compound & symmetry & method & result \\
\hline
montroydite (mercuric oxide) & Pnma, No. 62 & r2SCAN+D4 & net magnetic moment 0.00 μB/atom \\
AuGaS2(010) surface & Ibam, No. 72 & r2SCAN & ionization energy 5.33 eV \\
Ag5TlSe & P4/nmm, No. 129 & r2SCAN+rVV10 & volume 20.2 Å³/atom \\
Hf2NbC3 & P-3m1, No. 164 & r2SCAN & logarithmic mean energy of the phonons that couple 30.3 meV; London penetration depth without defects in r2SCAN 51 nm; coherence length without defects in r2SCAN 189 nm; spread of the superconducting gap over the Fermi surface in r2SCAN 34 %; product of λ and the phonons' mean square energy in r2SCAN 1091 meV² \\